Simulation summary

## pristine NiO(100) surface, ligand transfer O* + CCl4 → O-CCl3* + Cl*, which hands Cl to a top Ni atom (originally bonded to 5 O), cell area 1.38 nm²
RPBE//r²SCAN+rVV10 results
remark: not checked against measurements; a spin crossing wasn't calculated; its electronic state is in doubt; other bonds change too
barrier height above an intermediate: 1.57 eV
apparent activation barrier relative to the separated reactants: 1.56 eV
barrier height for the reverse reaction: 2.52 eV
E$_a$,overall (largest rise from any state to a later one): 1.57 eV